Within DFT-PBEsol, Ti2CoMg in F-43m, no. 216 (keeping the Mn2CoMg lattice) is found to have a mean distance to the nearest neighbour of 2.523 Å and a mean distance from the Ti site to its 8 nearest neighbours of 2.523 Å.
Within DFT-r2SCAN, Cu6Sn in R-3m (on the lattice of Cu6Ge) is found to have a mean distance to the nearest neighbour of 2.396 Å and a mean distance from the Sn site to its 8 nearest neighbours of 2.536 Å.
CuS2C2O6F6 in P-1 (-1.5% uniaxial strain along [010], other dimensions held) was studied in r²SCAN+D3(BJ), where its mean distance to the nearest neighbour equals 1.426 Å, its shortest distance from S to its first shell of neighbours equals 1.433 Å and its longest distance from S to its first shell of neighbours equals 1.460 Å.
Mn5Pd in Amm2, no. 38 (keeping the Mn5Co lattice) was studied in DFT-r2SCAN, where its mean distance to the nearest neighbour equals 2.375 Å and its mean distance from the Pd site to its 12 nearest neighbours equals 2.485 Å.
ZrCrIr6 in P4/mmm, no. 123 (keeping the TaCrIr6 lattice) was studied in DFT-r2SCAN, where its mean distance to the nearest neighbour equals 2.670 Å and its mean distance from the Zr site to its 12 nearest neighbours equals 2.770 Å.
Within DFT-HSE06, theta-Al2O3 (sheared by +1.12% between the [100] and [010] axes) is found to have a mean distance to the nearest neighbour of 1.785 Å, a shortest distance from Al to its first shell of neighbours of 1.753 Å and a longest distance from Al to its first shell of neighbours of 2.003 Å.
Within DFT-HSE06, Cd2Zn3Se5 in I-4m2, no. 119 ((001) biaxial strain, ε∥ = +3.6%, ε⊥ = 0) is found to have a mean distance to the nearest neighbour of 2.592 Å, a shortest distance from Zn to its first shell of neighbours of 2.548 Å and a longest distance from Zn to its first shell of neighbours of 2.551 Å.
Fe2Ga2Se5 in P-3m1 (on the lattice of Fe2Ga2S5) was studied in r²SCAN+rVV10, where its mean distance to the nearest neighbour equals 2.373 Å.
Within DFT-PBEsol, Al2Co5Ni in I4/mmm, no. 139 (keeping the Fe2Co5Ni lattice) is found to have a mean distance to the nearest neighbour of 2.462 Å and a mean distance from the Al site to its 12 nearest neighbours of 2.463 Å.
CdSnP2 chalcopyrite ((001) biaxial strain, ε∥ = +3%, ε⊥ = 0) was studied in DFT-HSE06, where its mean distance to the nearest neighbour equals 2.579 Å, its shortest distance from Cd to its first shell of neighbours equals 2.646 Å and its longest distance from Cd to its first shell of neighbours equals 2.646 Å.
Within DFT-r2SCAN, ScRhIn5 in P4/mmm, no. 123 (under uniaxial strain of +1% in the [100] direction, other dimensions fixed) is found to have a mean distance to the nearest neighbour of 2.856 Å, a shortest distance from In to its first shell of neighbours of 2.735 Å and a longest distance from In to its first shell of neighbours of 3.252 Å.
Au2CuGa in Fm-3m, no. 225 (keeping the Au2CuSn lattice) was studied in DFT-r2SCAN, where its mean distance to the nearest neighbour equals 2.846 Å and its mean distance from the Ga site to its 8 nearest neighbours equals 2.846 Å.